At the PET-MAD-S 1.6 (machine-learned potential) level, Pd4AuIn [C2/m] (under 3 GPa pressure) (remark: without LO-TO splitting) shows a maximum zone-center phonon frequency (no LO-TO splitting) of 199 cm-1.
According to MS0, PdAu2Zn2 [R-3m] (under 4.5 GPa pressure) has an atomic volume of 14.6 Å^3/atom.
According to r²SCAN, Ga5N2As3 [R3m] (under 6 GPa pressure) has a unit-cell parameter a of 3.619 Å, a lattice parameter c of 44.76 Å, a crystal density of 5.900 g/cc, a mean distance to the closest neighbouring atom of 2.138 Å, a minimum first-shell distance around Ga of 1.915 Å and a largest Ga–ligand distance in the first coordination shell of 2.393 Å.
According to GGA-PBEsol, Ta3NbAs4O4 [P1] has an atomic volume of 15.3 Å^3/atom.
At the PBEsol+DMFT level, TiW4 [I4/m] shows a calculated band gap of 0.00 eV.
According to r²SCAN, MgHg3ZnS5 [R3m] has a lowest zone-centre optic mode frequency (negative when imaginary) of 18.24 cm-1.
At the HSE12s level, AuPbAs [P3m1] (remark: doubtful) shows an avg. Fermi velocity vF of 10.59 10⁵ m/s.
According to LDA, YPt3Ga4 [P4/mmm] has a D(E) averaged from about 0.2 eV below to about 0.2 eV above EF of 0.466 states/eV per atom.